Computed values

Compound; Space group; System; Functional; Remark; Computed smallest direct gap [eV]; observed
AuLiTe4; P2/c, #13; in the AuAgTe4 lattice; PBEsol; doubtful: the gap is so narrow that the bands may be crossed or inverted; 0.474; -
NaTlZn2F6; Pmm2, #25; P = 7.5 GPa; HSE06@PBE; -; 5.599; -
Pb5SnSe6; P2/m, #10; +1.6% biaxial strain in (010), no Poisson relaxation; HSE06; -; 0.582; -
NaInSnO4; Pmc21; -; PBE; -; 1.544; -
K2CdSiSe4; I-4, #82; -; HSE06@PBE; -; 2.795; -
LaYAl2O6; I-42m, #121; P = 4.5 GPa; PBE; -; 3.634; -
BaHf2O5; C2/m, #12; uniaxial ε_[010] = +2.25%, ε⊥ = 0; PBE; -; 3.804; -
ordered Mg0.5Cd0.5S0.5Te0.5; P3m1, #156; +3% (0001) biaxial strain; HSE06; -; 1.554; -
ordered W0.5Mo0.5Se1.5Te0.5; P3m1, #156; under uniaxial strain of -0.75% in the [1-100] direction; GLLB-SC; -; 1.256; -
ordered Ba0.5Ca0.5TiO3; P4/mmm, #123; under uniaxial strain of +1% in the [001] direction; r2SCANh; -; 3.111; -
rutile titanium dioxide; -; -1.2% (001) biaxial strain; HSE03; -; 3.116; unstrained TiO2 (rutile, P42/mnm): smallest direct gap 3.2 eV
LuSi2TaO8; I-4, #82; -1.2% (001) biaxial strain; HSE06@PBE; -; 5.630; -